Calculated properties

CeAs₂O₆F₂ (P-3m1, No. 164) | r2SCAN+rVV10 | electron DOS mass m_de 41 m_0 | N_c at 300 K 6.7e+21 cm^-3 | energy separation between the two lowest conduction bands 0.08 eV | valence-band hole effective mass 2.9 m_0 | hole density-of-states effective mass 2.8 m_0 | effective density of states for holes at T = 300 K 1.2e+20 cm^-3
rubidium sodium uranium chloride (Rb₂NaUCl₆) (P2₁/c, No. 14) | r2SCAN+U | electron DOS mass m_de 15 m_0 | N_c at 300 K 1.5e+21 cm^-3 | spacing of the two lowest conduction bands in the spin channel of the CBM 0.00 eV | energy of the opposite-spin conduction band minimum above the CBM 0.14 eV | hole density-of-states effective mass 31 m_0 | effective density of states for holes at T = 300 K 4.3e+21 cm^-3